According to GGA-PBEsol, rhombohedral Hg7Se5Te2 [R3m] has an elastic stiffness c44 of 12.06 GPa, a Poisson's ratio (Hill) of 0.369, a longitudinal wave velocity of the polycrystalline aggregate of 2.880 km/s, a speed of sound (shear waves, polycrystal) of 1.314 km/s and an elastic-constant Debye temperature T_D of 141.2 K.
At the MACE-MPA-0 (machine-learned potential) level, tetragonal Ga6ScMg [P4/mmm] shows an elastic stiffness c44 of 19.76 GPa, a Poisson's ratio (Hill) of 0.353, a longitudinal wave velocity of the polycrystalline aggregate of 4.037 km/s, a speed of sound (shear waves, polycrystal) of 1.922 km/s and an elastic-constant Debye temperature T_D of 245.1 K.
At the Stillinger-Weber (force field) level, trigonal Hg3Se2Te [P3m1] shows an elastic stiffness c44 of 15.30 GPa, a Poisson's ratio (Hill) of 0.344, a longitudinal wave velocity of the polycrystalline aggregate of 2.909 km/s, a speed of sound (shear waves, polycrystal) of 1.418 km/s and an elastic-constant Debye temperature T_D of 152.8 K.
According to DFT-LDA, cubic PbRhZrLi [F-43m] has an elastic stiffness c44 of 81.37 GPa, a Poisson's ratio (Hill) of 0.306, a longitudinal wave velocity of the polycrystalline aggregate of 4.619 km/s, a speed of sound (shear waves, polycrystal) of 2.440 km/s and an elastic-constant Debye temperature T_D of 318.6 K.
At the Stillinger-Weber (force field) level, Cd3Zn2Te5 [R3m] shows an elastic stiffness c44 of 16.88 GPa, a Poisson's ratio (Hill) of 0.313, a longitudinal wave velocity of the polycrystalline aggregate of 3.580 km/s, a speed of sound (shear waves, polycrystal) of 1.869 km/s and an elastic-constant Debye temperature T_D of 197.0 K.
At the PET-OMat-S (machine-learned potential) level, CoWF6 [R-3] shows an elastic stiffness c44 of 28.66 GPa, a Poisson's ratio (Hill) of 0.220, a longitudinal wave velocity of the polycrystalline aggregate of 3.231 km/s, a speed of sound (shear waves, polycrystal) of 1.935 km/s and an elastic-constant Debye temperature T_D of 259.6 K.
According to Stillinger-Weber (force field), trigonal Zn2Cd2SSe3 [P3m1] has an elastic stiffness c44 of 28.91 GPa, a Poisson's ratio (Hill) of 0.276, a longitudinal wave velocity of the polycrystalline aggregate of 4.529 km/s, a speed of sound (shear waves, polycrystal) of 2.518 km/s and an elastic-constant Debye temperature T_D of 287.6 K.
At the PET-OMat-S (machine-learned potential) level, KHf2N3 [P-3m1] shows an elastic stiffness c44 of 45.27 GPa, a Poisson's ratio (Hill) of 0.255, a longitudinal wave velocity of the polycrystalline aggregate of 5.207 km/s, a speed of sound (shear waves, polycrystal) of 2.988 km/s and an elastic-constant Debye temperature T_D of 409.7 K.